Calculated properties

[r2SCAN+rVV10//rev-vdW-DF2] CH3CH2CH2CH3 adsorbed on the Al/Sc-terminated Al3Sc(111) surface (remark: the same calculation in rev-vdW-DF2 missed its lab check on binding energies): G_ads (harmonic), 10 Pa, 200 °C = 0.71 eV, G_ads (harmonic), 10 Pa, 300 °C = 0.93 eV, G_ads (harmonic), 10 Pa, 400 °C = 1.16 eV
[PBE0-D3(BJ)//ωB97X-D3(BJ)] the gas-phase dissociation Ru(C6H6) → Ru + C6H6 (remark: not checked against measurements; an atom's spin-orbit lowering may be too small): bond dissociation energy D_0 = 1.77 eV